## TiRbF5 in Pmma
DFT (r2SCAN) results
volume per atom: 15.4 Å^3/atom

## pyrite-type platinum dinitride
DFT (r2SCAN) results
volume per atom: 9.3 Å^3/atom

## NaK2P in Cmcm
hybrid DFT (HSE06) results
formation energy per atom: -0.26 eV/atom

## InFe2O4 in C2/m
DFT (r2SCAN) results
formation energy per atom: -1.64 eV/atom

## HgSrS2 in C2/m, temperature: 300
Boltzmann equation in PET-OMAD (on a structure that the potential relaxed and DFT didn't) results
Λ at κ_cum/κL = 0.5 (MLP-based phonon BTE, 300 K): 9.9 nm

## Os2LaBaN4 in P4/mmm
DFT-PBEsol results
formation energy per atom: -0.69 eV/atom

## SnInPd in Pnma
DFT (r2SCAN) results
formation energy per atom: -0.43 eV/atom

## BaB2C4 in C2
DFT (r2SCAN) results
volume per atom: 13.3 Å^3/atom